{"formula": "amorphous-phase Ga2O3", "case": "O atom (of those within 4 Å) whose 1s level changes most at an O vacancy holding one H (charge -1; with two electrons trapped on metals)", "xc": "r2SCAN ΔSCF", "remark": "not checked against measurements; a learned potential made the glass; some sites aren't minima in HSE06; some sites include a lasting rearrangement of the glass", "1σ spread of the O 1s core-level binding-energy shift over 27 sites [eV]": 0.51}
{"formula": "non-crystalline In–Ga–Zn oxide with [In]:[Ga]:[Zn] = 1:1:2", "case": "O atom (of those within 4 Å) whose 1s level changes most at an O vacancy holding one H (charge -1; with two electrons trapped on metals)", "xc": "HSE06 ΔSCF on r2SCAN geometries", "remark": "not checked against measurements; a learned potential made the glass; most sites may ionize in a larger cell; some sites include a lasting rearrangement of the glass; most sites are probably less stable than at charge +1", "1σ spread of the O 1s core-level binding-energy shift over 29 sites [eV]": 0.62}